Simulation summary

- ordered Ge0.25Si0.75 (Pmma, No. 51), -1% uniaxial strain along [100]: TASK calculated bandgap 0.88 eV
- Ge9C (R3m, No. 160), on the lattice of Si9C: DFT-HSE06 calculated bandgap 0.00 eV
- YInAl2N4 (I-4), +3% biaxial strain in the (001) plane: DFT-HSE06 calculated bandgap 2.86 eV
- HfSnO4 (C2/c, No. 15): HLE17 calculated bandgap 3.68 eV
- BeHg3S4 (P-43m, No. 215): DFT-HSE06 calculated bandgap 1.35 eV
- SnGe2O6 (P-31m): r2SCANh calculated bandgap 3.30 eV
- ScAl4As5 (I-4, No. 82): DD-RSH-CAM calculated bandgap 2.50 eV
- NbCoNiAl (F-43m, No. 216), at 3 GPa: optB86b-vdW calculated bandgap 0.00 eV
- NbW2Mo9 (Immm, No. 71), +1.5% biaxial strain in the (010) plane: DFT-HSE06 calculated bandgap 0.00 eV
- Cs3Rb2CuSb2 (R-3m, No. 166): evGW@r2SCAN calculated bandgap 2.22 eV
- ZrNi2Sn (P63/mmc): DFT-PBEsol calculated bandgap 0.00 eV [expt.: ZrNi2Sn (Heusler, Fm-3m): band gap = 0 eV (a metal, no gap)]
- ordered K0.5Li0.5BeAs (P-3m1, No. 164): DFT-r2SCAN calculated bandgap 1.63 eV